1. PdCoCaGe2 (space group I-4m2, tetragonal): r2SCAN d ln M/d ln V 1.22, bulk modulus of elasticity 92.5 GPa
2. MnY3C3 (space group Cmcm, orthorhombic): r2SCAN d ln M/d ln V 3.50, bulk modulus of elasticity 119 GPa
3. RuMnTiHf (space group F-43m, cubic): r2SCAN d ln M/d ln V 8.79, bulk modulus of elasticity 138 GPa
4. MnBiTeO6 (space group P2_1/c, monoclinic): r2SCAN+U d ln M/d ln V 0.13, bulk modulus of elasticity 106 GPa
5. ordered Ba0.75Sr0.125Ca0.125 (space group Amm2, orthorhombic): r2SCAN d ln M/d ln V 0.40, bulk modulus of elasticity 9.1 GPa
6. Nb6FeNi (space group Pm-3): r2SCAN d ln M/d ln V 1.72, bulk modulus of elasticity 181 GPa
7. Fe4TiY (space group F-43m, cubic): r2SCAN d ln M/d ln V 0.85, bulk modulus of elasticity 120 GPa
8. VMnFeAl (space group F-43m): r2SCAN d ln M/d ln V 1.17, bulk modulus of elasticity 114 GPa